DFT results

With DD-PBE0, we obtain for Mo substituting for Se in beta-InSe in P63/mmc (1 in 16) (remark: doubtful: the step to a band edge, which was taken from another method's bands, may not hold here) a calculated energy of the lowest unoccupied state relative to the highest occupied state of 0.194 eV.
With optB88-vdW, we obtain for sulfur-site arsenic (site 5 of 8) in Sn$_3$Pt$_2$S$_8$Se$_2$ in P3m1 (1 out of 24) a calculated energy of the lowest unoccupied state relative to the highest occupied state of 0.000 eV.
With SOGGA11, we obtain for Pd substituting for Sn in Ag2ZnSnS4 in I-42m (1 in 4) a calculated energy of the lowest unoccupied state relative to the highest occupied state of 0.000 eV.
Calculations on magnesium-site chromium in magnesium nitride (Mg$_3$N$_2$) in Ia$\bar{3}$ (1 out of 24) with PBEsol yield a calculated energy of the lowest unoccupied state relative to the highest occupied state of 0.000 eV.
Calculations on palladium-site calcium in pyrite-type PdN$_2$ (1 out of 8) with HSE06 yield a calculated energy of the lowest unoccupied state relative to the highest occupied state of 0.000 eV.
Calculations on Al7P3AsSb3 in R3m with PBEsol (remark: doubtful: it relaxed to a cell whose proportions differ from the given one's by over 8%) yield a calculated energy of the lowest unoccupied state relative to the highest occupied state of 0.128 eV.
Calculations on Cd substituting for Al in Ga5AlP2Sb4 in P3m1 (1 in 4) with LDA yield a calculated energy of the lowest unoccupied state relative to the highest occupied state of 0.000 eV.
Calculations on Cd$_2$Al$_7$GeAs$_8$S$_2$ in R3m (intermediate pair) with TM yield a calculated energy of the lowest unoccupied state relative to the highest occupied state of 0.000 eV.
Calculations on hexagonal WSi2 in P6222 with LDA (VWN) yield a calculated energy of the lowest unoccupied state relative to the highest occupied state of 0.000 eV.
Calculations on neutral interstitial hafnium in ordered Hf$_{0.5}$Zr$_{0.5}$S$_{1.5}$Te$_{0.5}$ in P2/m (supercell size: 24 atoms) with rVV10 yield a calculated energy of the lowest unoccupied state relative to the highest occupied state of 0.000 eV.
Calculations on tantalum-site scandium in lanthanum tantalum oxide (LaTaO$_4$) in Cmc2$_1$ (1 out of 4) with DD-RSH-CAM yield a calculated energy of the lowest unoccupied state relative to the highest occupied state of 3.687 eV, a total magnetic moment per cell of 2 Bohr magnetons and a maximum atom-resolved spin moment of 0.872 Bohr magnetons.
With DSH, we obtain for a neutral rubidium vacancy in RbC$_3$O$_3$ in C2/m (supercell size: 28 atoms) a calculated energy of the lowest unoccupied state relative to the highest occupied state of 1.928 eV, a total magnetic moment per cell of 1 Bohr magnetons and a maximum atom-resolved spin moment of 0.164 Bohr magnetons.
With PBEsol, we obtain for a neutral gold-on-rhodium antisite defect in gold rhodium oxide (AuRhO$_2$) in P6$_3$/mmc (supercell size: 32 atoms) a calculated energy of the lowest unoccupied state relative to the highest occupied state of 0.000 eV.
Calculations on germanium-site phosphorus (site 3 of 5) in SnGe$_5$Si$_8$ in Imm2 (1 out of 10) with HSE06 yield a calculated energy of the lowest unoccupied state relative to the highest occupied state of 0.000 eV.
Calculations on neutral interstitial antimony in Bi$_2$InSb$_3$Te$_9$ in P3m1 (supercell size: 45 atoms) with LDA (remark: doubtful: a label or description may not fit the structure that was computed) yield a calculated energy of the lowest unoccupied state relative to the highest occupied state of 0.000 eV.
With HSE06, we obtain for boron-site silicon in CrGaB$_2$O$_6$ in R$\bar{3}$ (1 out of 8) a calculated energy of the lowest unoccupied state relative to the highest occupied state of 0.829 eV, a total magnetic moment per cell of 13 Bohr magnetons and a maximum atom-resolved spin moment of 3.641 Bohr magnetons.